Simulation summary

Task: estimate the rVV10 result for PtNiSe4 (#10) (in the PtNiS4 lattice) (remark: without LO-TO splitting).
Answer: ω_max(Γ) 281 1/cm

Q: What does PET-OMAD-S (machine-learned potential) give for ordered AlP0.6Sb0.4 (#160) (remark: without LO-TO splitting)?
A: The ω_max(Γ) is 421 1/cm.

Task: estimate the rVV10 result for CN6O (#62) (remark: without LO-TO splitting).
Answer: ω_max(Γ) 2179 1/cm

Task: estimate the r²SCAN result for BaSr2NiO4 (#15) (at 2.5 gigapascals) (remark: without LO-TO splitting).
Answer: ω_max(Γ) 646 1/cm

Task: estimate the PBEsol result for RbCaAs (#129) (remark: without LO-TO splitting).
Answer: ω_max(Γ) 221 1/cm

Task: estimate the SG4 result for BaNiCu (#187) (remark: without LO-TO splitting).
Answer: ω_max(Γ) 213 1/cm

Q: What does PET-OMAD-S (machine-learned potential) give for HfNbVN3 (Cm) (remark: without LO-TO splitting)?
A: The ω_max(Γ) is 645 1/cm.

Task: estimate the PET-OMat-S (machine-learned potential) result for Hf4IrAu (P4/mmm) (remark: without LO-TO splitting).
Answer: ω_max(Γ) 172 1/cm

Q: What does PET-OMAD-S (machine-learned potential) give for ZrN (zirconium mononitride) (#189) (under biaxial strain of +2.4% in the (0001) plane, other dimensions fixed) (remark: without LO-TO splitting)?
A: The ω_max(Γ) is 598 1/cm.

Task: estimate the PET-OMat-S (machine-learned potential) result for Ti3Ag (#223) (biaxially strained by -1% in the (001) plane) (remark: without LO-TO splitting).
Answer: ω_max(Γ) 294 1/cm

Task: estimate the PBEsol result for In2SiBi2 (#12) (remark: without LO-TO splitting).
Answer: ω_max(Γ) 198 1/cm

Q: What does PBEsol give for RbSbCl3F (#1) (remark: without LO-TO splitting)?
A: The ω_max(Γ) is 460 1/cm.